Within r²SCAN+U, La₂FeSnO₆ (R3̄, #148) is found to have a mean Fe spin magnetic moment including the spin polarization it induces of 4 Bohr magnetons. Within r²SCAN+U, LiAc₃Mn₂O₉ (P3̄m1, #164) is found to have a mean Mn spin magnetic moment including the spin polarization it induces of 3 Bohr magnetons. Within r²SCAN+U, KVCl₂F (P4/mmm, #123) is found to have a mean V spin magnetic moment including the spin polarization it induces of 3 Bohr magnetons. Within r²SCAN+U, Ba₄Sn₃VO₁₂ (I4/mmm, #139) is found to have a mean V spin magnetic moment including the spin polarization it induces of 1 Bohr magnetons. Within r²SCAN+U, monoclinic lithium manganese sulfate is found to have a mean Mn spin magnetic moment including the spin polarization it induces of 5 Bohr magnetons. Within r²SCAN, gadolinium niobate (C2/c, #15) is found to have a mean Gd spin magnetic moment including the spin polarization it induces of 7 Bohr magnetons. Ni2CoTeO6 (R3) was studied in r²SCAN+U, where its mean Co spin magnetic moment including the spin polarization it induces equals 3 Bohr magnetons. CaTcO₄ (I4₁/a, #88) was studied in r²SCAN, where its mean Tc spin magnetic moment including the spin polarization it induces equals 1 Bohr magnetons. Within r²SCAN+U, Pb₂Cu(PO₄)₂ (C2/m, #12) is found to have a mean Cu spin magnetic moment including the spin polarization it induces of 1 Bohr magnetons. Within r²SCAN+U, Sr₂CoReO₆ (P2₁/c, #14) is found to have a mean Co spin magnetic moment including the spin polarization it induces of 3 Bohr magnetons and a mean Re spin magnetic moment including the spin polarization it induces of 1 Bohr magnetons. V₄Mn₃Rh (P4/mmm, #123) was studied in r²SCAN (remark: may be wrong, to judge by measurements), where its mean V spin magnetic moment including the spin polarization it induces equals 2.15 Bohr magnetons. KCr(SeO₄)₂ (C2/m, #12) was studied in r²SCAN, where its mean Cr spin magnetic moment including the spin polarization it induces equals 3 Bohr magnetons. Within r²SCAN+U, ZrWO₄ (I4₁/amd, #141) is found to have a mean W spin magnetic moment including the spin polarization it induces of 2 Bohr magnetons. FeSb₃(PO₄)₆ (R3, #146) was studied in r²SCAN+U, where its mean Fe spin magnetic moment including the spin polarization it induces equals 5 Bohr magnetons. Nb2FePt (P4/mmm) was studied in r²SCAN, where its mean Fe spin magnetic moment including the spin polarization it induces equals 1.42 Bohr magnetons. EuAu₂Ge₂ (I4/mmm, #139) was studied in r²SCAN+U, where its mean Eu spin magnetic moment including the spin polarization it induces equals 7.05 Bohr magnetons.